a-InGaZnO<sub>4</sub>, In atom (bonded to 4 O; to 5 O without the defect; 2.74 Å from the defect) at an O vacancy (charge 0; the missing O was bonded to 2 In, 1 Ga and 1 Zn; nearest metals In at 1.8 Å, Zn at 1.9 Å, Ga at 2.2 Å, In at 2.7 Å and Zn at 3.2 Å) / HSE06 on r2SCAN geometries (remark: such values missed their lab check, which had only other elements; a learned potential made the glass; the sign means little, as η is near 1) / indium-115 quadrupolar coupling C_Q: 274 MHz